Calculated properties

Crystal	Theory	Remark	Result
single Al adatom at an A step (with a square microfacet) of Cu(111)	transition-state theory on RPBE with r²SCAN+rVV10's prefactor	the same calculation in r2SCAN+rVV10 missed its lab check on barriers; the prefactor is assumed, and may be tenfold off; only a scale, as the barrier is under 3 kT	step-down rate per path via exchange with a step-edge atom at 100 °C 1.5e+11 s⁻¹; step-down rate per path via exchange with a step-edge atom at 250 °C 3.5e+11 s⁻¹; step-down rate per path via exchange with a step-edge atom at 400 °C 5.5e+11 s⁻¹
single Ir adatom at a B-type step on Ir(111) with 50% Sb in the edge row, at every other site	transition-state theory on RPBE with r²SCAN+rVV10's prefactor	the same calculation in r2SCAN+rVV10 missed its lab check on barriers; the adatom is metastable, as it's lower once it enters or rearranges the surface; the added element's arrangement is assumed; the prefactor is assumed, and may be tenfold off	step-down rate per path via exchange with a step-edge atom at 25 °C 2200 s⁻¹; step-down rate per path via exchange with a step-edge atom at 100 °C 140000 s⁻¹; step-down rate per path via exchange with a step-edge atom at 250 °C 1.7e+07 s⁻¹; step-down rate per path via exchange with a step-edge atom at 400 °C 2.3e+08 s⁻¹
isolated Rh adatom at an Bi-alloyed A-type step edge on Rh(111) (Bi in alternate edge sites)	transition-state theory on PBEsol	the same calculation in r2SCAN+rVV10 missed its lab check on barriers; the adatom is metastable, as it's lower once it enters or rearranges the surface; the added element's arrangement is assumed; the prefactor is assumed, and may be tenfold off	step-down rate per path via exchange with a step-edge atom at 25 °C 7.1e+07 s⁻¹; step-down rate per path via exchange with a step-edge atom at 100 °C 5.5e+08 s⁻¹; step-down rate per path via exchange with a step-edge atom at 250 °C 5.6e+09 s⁻¹; step-down rate per path via exchange with a step-edge atom at 400 °C 2e+10 s⁻¹
single Ru adatom at an A step (square microfacet) of Ru(0001) whose edge carries Ti in every third site	transition-state theory on PBEsol	the same calculation in r2SCAN+rVV10 missed its lab check on barriers; the adatom is metastable, as it's lower once it enters or rearranges the surface; the added element's arrangement is assumed; the prefactor is assumed, and may be tenfold off	step-down rate per path via exchange with a step-edge atom at 25 °C 5.4e+07 s⁻¹; step-down rate per path via exchange with a step-edge atom at 100 °C 5e+08 s⁻¹; step-down rate per path via exchange with a step-edge atom at 250 °C 6.2e+09 s⁻¹; step-down rate per path via exchange with a step-edge atom at 400 °C 2.5e+10 s⁻¹